Calculated properties

| crystal | system | theory | remark | ΔEa,app (covered − clean), with gas-phase reference states [eV] |
|---|---|---|---|---|
| CH3CH2I* → CH3CHI* + H* on Ru(0001) precovered with 5.9 Cl/nm² | periodic surface cell of 1.02 square nanometres | rev-vdW-DF2 | this method missed its lab check on clean surfaces' barriers; the barrier may be too high, as the path starts above the reactants' lowest state; the clean surface's value is doubtful | 1.09 |